With r2SCAN meta-GGA, we obtain for TlRuO4 [P2] a net magnetic moment of 0.1 μB/atom. With G0W0 with spin-orbit coupling, we obtain for PbTiO₃ [P2/c] a calculated band gap of 4.5 eV. With r²SCAN+U, we obtain for the (311) surface of TiV2O4 [Fd-3m] a surface energy of 1.6 J/m2. Calculations on BiCuTiO4 [P3] with r²SCAN+rVV10 yield a formation energy of -2.0 eV/atom.